Calculated properties

Q: What does PBEsol give for Ag2 La1 Li1 in P4/mmm, tetragonal (-0.8% [110] uniaxial strain)?
A: The mean atomic volume is 22.3 Å^3/atom.

Task: estimate the LDA result for K1 O6 Sc1 Zr2 in Pmm2, orthorhombic.
Answer: electron effective mass m* 2.73 m_0